Crystal; Symmetry; Theory; Result
Mn3PtNi2Sb3; P3m1; DFT-PBE; "average DOS within approximately ±0.2 eV of the Fermi level 0.246 states/eV per atom; degree of spin polarisation around EF 92.10 %; maximum site-projected spin moment 3.619 Bohr magnetons"
ordered Mo0.4W0.6N; P-6m2, hexagonal; DFT-PBE; average DOS within approximately ±0.2 eV of the Fermi level 0.581 states/eV per atom
Cd2OTe; P3m1; DFT-PBEsol; "average DOS within approximately ±0.2 eV of the Fermi level 0.253 states/eV per atom; average vF 3.656 10⁵ m/s"
Sr2FeVO6; P4/mmm, tetragonal; DFT (LDA); "average DOS within approximately ±0.2 eV of the Fermi level 0.268 states/eV per atom; degree of spin polarisation around EF -31.74 %; maximum site-projected spin moment 2.434 Bohr magnetons"